Calculated properties

trigonal HgBS (space group P-3m1), start: r²SCAN by G0W0 from r2SCAN → G0W0 quasiparticle lifetime of electrons 2 eV above the Fermi level 29.0 fs, mean free path for inelastic scattering of 2 eV electrons at the G0W0 level 21.2 nm, inelastic lifetime τ of 2 eV holes in the G0W0 approximation 11.2 fs, inelastic mean free path (IMFP) of 2 eV holes from G₀W₀ 10.8 nm, mean free path for inelastic scattering of 5 eV electrons at the G0W0 level 4.5 nm
rhombohedral Ti$_3$VRu (space group R3m), start: r²SCAN by G0W0 from r2SCAN → G0W0 quasiparticle lifetime of electrons 2 eV above the Fermi level 5.9 fs, mean free path for inelastic scattering of 2 eV electrons at the G0W0 level 0.8 nm, inelastic lifetime τ of 2 eV holes in the G0W0 approximation 4.7 fs, inelastic mean free path (IMFP) of 2 eV holes from G₀W₀ 0.8 nm, mean free path for inelastic scattering of 5 eV electrons at the G0W0 level 0.5 nm
hexagonal Sc$_2$SbTe (space group P6$_3$/mmc) by G0W0 from r2SCAN → G0W0 quasiparticle lifetime of electrons 2 eV above the Fermi level 2.2 fs, mean free path for inelastic scattering of 2 eV electrons at the G0W0 level 0.4 nm, mean free path for inelastic scattering of 5 eV electrons at the G0W0 level 0.7 nm, inelastic lifetime τ of 2 eV holes in the G0W0 approximation 10.9 fs, inelastic mean free path (IMFP) of 2 eV holes from G₀W₀ 4.0 nm
hexagonal HfBeGe (space group P6$_3$/mmc) by G0W0 from r2SCAN → G0W0 quasiparticle lifetime of electrons 2 eV above the Fermi level 18.6 fs, mean free path for inelastic scattering of 2 eV electrons at the G0W0 level 12.7 nm, mean free path for inelastic scattering of 5 eV electrons at the G0W0 level 1.7 nm, inelastic lifetime τ of 2 eV holes in the G0W0 approximation 16.6 fs, inelastic mean free path (IMFP) of 2 eV holes from G₀W₀ 7.3 nm
orthorhombic CuZn$_2$Ga (space group Pmm2) by G0W0 from r2SCAN → G0W0 quasiparticle lifetime of electrons 2 eV above the Fermi level 19.5 fs, mean free path for inelastic scattering of 2 eV electrons at the G0W0 level 28.5 nm, mean free path for inelastic scattering of 5 eV electrons at the G0W0 level 5.1 nm, inelastic lifetime τ of 2 eV holes in the G0W0 approximation 16.3 fs, inelastic mean free path (IMFP) of 2 eV holes from G₀W₀ 14.6 nm
cubic Ti$_3$ZnN (space group Pm-3m) by G0W0 from r2SCAN → G0W0 quasiparticle lifetime of electrons 2 eV above the Fermi level 2.8 fs, mean free path for inelastic scattering of 2 eV electrons at the G0W0 level 0.5 nm, mean free path for inelastic scattering of 5 eV electrons at the G0W0 level 0.4 nm, inelastic lifetime τ of 2 eV holes in the G0W0 approximation 4.6 fs, inelastic mean free path (IMFP) of 2 eV holes from G₀W₀ 1.3 nm
ReB2-type WB$_2$ (space group P6$_3$/mmc) by G0W0 from r2SCAN → G0W0 quasiparticle lifetime of electrons 2 eV above the Fermi level 13.5 fs, mean free path for inelastic scattering of 2 eV electrons at the G0W0 level 10.5 nm, mean free path for inelastic scattering of 5 eV electrons at the G0W0 level 1.9 nm, inelastic lifetime τ of 2 eV holes in the G0W0 approximation 11.8 fs, inelastic mean free path (IMFP) of 2 eV holes from G₀W₀ 5.7 nm
Hf$_2$CS MAX phase (space group P6$_3$/mmc), start: r²SCAN by G0W0 from r2SCAN → G0W0 quasiparticle lifetime of electrons 2 eV above the Fermi level 13.2 fs, mean free path for inelastic scattering of 2 eV electrons at the G0W0 level 7.2 nm, inelastic lifetime τ of 2 eV holes in the G0W0 approximation 7.4 fs, inelastic mean free path (IMFP) of 2 eV holes from G₀W₀ 4.4 nm, mean free path for inelastic scattering of 5 eV electrons at the G0W0 level 1.0 nm
monoclinic Sc$_3$Se$_2$S$_2$ (space group C2/m), start: r²SCAN by G0W0 from r2SCAN → G0W0 quasiparticle lifetime of electrons 2 eV above the Fermi level 1.6 fs, mean free path for inelastic scattering of 2 eV electrons at the G0W0 level 0.2 nm, inelastic lifetime τ of 2 eV holes in the G0W0 approximation 26.4 fs, inelastic mean free path (IMFP) of 2 eV holes from G₀W₀ 8.3 nm, mean free path for inelastic scattering of 5 eV electrons at the G0W0 level 0.9 nm
tetragonal YHf (space group P4/nmm) by G0W0 from r2SCAN → G0W0 quasiparticle lifetime of electrons 2 eV above the Fermi level 3.0 fs, mean free path for inelastic scattering of 2 eV electrons at the G0W0 level 1.0 nm, mean free path for inelastic scattering of 5 eV electrons at the G0W0 level 0.5 nm, inelastic lifetime τ of 2 eV holes in the G0W0 approximation 1.9 fs, inelastic mean free path (IMFP) of 2 eV holes from G₀W₀ 0.7 nm
tetragonal Cu$_3$Zn$_3$In (space group I4mm) by G0W0 from r2SCAN → G0W0 quasiparticle lifetime of electrons 2 eV above the Fermi level 17.1 fs, mean free path for inelastic scattering of 2 eV electrons at the G0W0 level 21.3 nm, mean free path for inelastic scattering of 5 eV electrons at the G0W0 level 4.7 nm, inelastic lifetime τ of 2 eV holes in the G0W0 approximation 18.8 fs, inelastic mean free path (IMFP) of 2 eV holes from G₀W₀ 13.1 nm
tetragonal Ta$_5$AlGe$_2$ (space group I4/mcm), start: r²SCAN by G0W0 from r2SCAN → G0W0 quasiparticle lifetime of electrons 2 eV above the Fermi level 12.3 fs, mean free path for inelastic scattering of 2 eV electrons at the G0W0 level 3.6 nm, inelastic lifetime τ of 2 eV holes in the G0W0 approximation 12.0 fs, inelastic mean free path (IMFP) of 2 eV holes from G₀W₀ 1.9 nm, mean free path for inelastic scattering of 5 eV electrons at the G0W0 level 0.6 nm